Computed values

| crystal | case | theory | remark | E_TS − E_IS without zero-point energy [eV] |
|---|---|---|---|---|
| hydrogen in-diffusion at Ru(0001) | H coverage 15.7 nm⁻² (9 per cell), least strongly bound atom, lowest-energy subsurface site at depth ≤ 2.15 Å → lowest-energy site at depth 2.15–4.3 Å, others stay on the surface | RPBE on rescaled rev-vdW-DF2 geometries | not checked against measurements; not the effective barrier, as the route passes a lower minimum that would trap the atom | 0.64 |
| outdiffusion of atomic boron at the cobalt/silicon-terminated CoSi(100) surface | 1.3 B atoms/nm², from the lowest-energy site at a depth of 2.15–4.3 Å to the lowest-energy site within 2.15 Å below the surface | RPBE on rescaled rev-vdW-DF2 geometries | not checked against measurements; metastable, as a structure with a displaced host atom lies lower; the saddle leads to a state with a displaced host atom; not the effective barrier, as the route passes a lower minimum that would trap the atom | 0.13 |